Computed values

Y3Pt2Si3 (Cmcm) by MACE-MPA-0 (machine-learned potential) -> shear modulus (Hill average) 53.71 GPa, Young's modulus (Hill average) 136.6 GPa, Poisson's ratio (Hill average) 0.272, longitudinal speed of sound in a polycrystal 4.689 km/s, transverse speed of sound in a polycrystal 2.626 km/s, elastic Debye temperature 321.9 K